Simulation summary

reaction AlHBr$_{2}$(g) + e⁻ → AlHBr⁻(g) + Br(g) / B2GP-PLYP-D3(BJ)//ωB97X-D3(BJ) (remark: not checked against measurements) / 0 K thermochemical threshold energy 2.68 eV
the gas-phase dissociative electron attachment e⁻ + BCl3(NCMe) → BCl2(NCMe) + Cl⁻, NCMe: acetonitrile / CCSD(T)//ωB97X-D3(BJ) (remark: not checked against measurements) / 0 K thermochemical threshold energy 0.21 eV
the gas-phase dissociative ionization e⁻ + Si(iPr)Cl3 → SiCl3 + iPr⁺ + 2 e⁻ / ωB97M-V//ωB97X-D3(BJ) (remark: not checked against measurements) / 0 K thermochemical threshold energy 11.03 eV
gas-phase reaction e + HfCl$_{2}$I → HfClI + Cl⁺ + 2e / B2GP-PLYP-D3(BJ)//ωB97X-D3(BJ) (remark: not checked against measurements) / 0 K thermochemical threshold energy 18.10 eV
gas-phase dissociative electron attachment e⁻ + Si(iBu)Cl3 → SiCl3⁻ + iBu / ωB97M-V//ωB97X-D3(BJ) (remark: not checked against measurements) / 0 K thermochemical threshold energy 0.94 eV
gas-phase CH$_{2}$⁺ formation via e⁻ + C$_{2}$H$_{3}$Cl → CHCl + CH$_{2}$⁺ + 2e⁻, parent molecule: chloroethylene / ωB97M-V//ωB97X-D3(BJ) (remark: a ground state's spin is unsure) / 0 K thermochemical threshold energy 17.30 eV
gas-phase dissociative ionization e⁻ + AlH2(OSiMe3) → AlH2⁺ + OSiMe3 + 2 e⁻ / ωB97M-V//ωB97X-D3(BJ) (remark: not checked against measurements) / 0 K thermochemical threshold energy 12.79 eV
gas-phase dissociative electron attachment e⁻ + Rh(Me-amd)(C2H4)2 → Rh(C2H4)2⁻ + Me-amd, Me-amd: N,N'-dimethylacetamidinato / r2SCAN-D4//ωB97X-D3(BJ) (remark: not checked against measurements) / 0 K thermochemical threshold energy 2.13 eV
gas-phase dissociative electron attachment e⁻ + InH2(OiPr) → InH2 + OiPr⁻ / CCSD(T)//ωB97X-D3(BJ) (remark: not checked against measurements) / 0 K thermochemical threshold energy 1.71 eV
gas-phase electron-impact dissociative ionization e + TaCl$_{4}$(O$_{2}$CH) → TaCl$_{3}$(O$_{2}$CH)⁺ + Cl + 2e / ωB97M-V//ωB97X-D3(BJ) (remark: not checked against measurements) / 0 K thermochemical threshold energy 10.88 eV
gas-phase OH⁺ formation via e⁻ + HfCl(OH) → HfCl + OH⁺ + 2e⁻ / r2SCAN-D4//ωB97X-D3(BJ) (remark: not checked against measurements; the spin-orbit correction may lower a closed shell slightly too much) / 0 K thermochemical threshold energy 18.78 eV
the gas-phase ion-pair formation e⁻ + Fe(allyl)2 → Fe(allyl)⁺ + allyl⁻ + e⁻ / ωB97M-V//ωB97X-D3(BJ) (remark: not checked against measurements; a ground state's spin is unsure; spin-contaminated) / 0 K thermochemical threshold energy 9.13 eV
the gas-phase ion-pair formation e⁻ + iPr-fmd → (CH3)2CHNCHN⁻ + iPr⁺ + e⁻, parent molecule: the neutral radical of the N,N'-diisopropylformamidinato ligand / ωB97M-V//ωB97X-D3(BJ) (remark: not checked against measurements) / 0 K thermochemical threshold energy 8.57 eV
electron-impact dissociative attachment of GeCl$_{4}$ gas forming GeCl$_{3}$ and Cl⁻ / B2GP-PLYP-D3(BJ)//ωB97X-D3(BJ) (remark: not checked against measurements) / 0 K thermochemical threshold energy 0.25 eV
the gas-phase dissociative ionization e⁻ + WO2S → WO2 + S⁺ + 2 e⁻ / PBE0-D3(BJ)//ωB97X-D3(BJ) (remark: not checked against measurements) / 0 K thermochemical threshold energy 14.90 eV
gas-phase reaction e + SnCl$_{2}$I$_{2}$ → SnCl$_{2}$I + I⁺ + 2e / ωB97M-V//ωB97X-D3(BJ) (remark: not checked against measurements) / 0 K thermochemical threshold energy 12.60 eV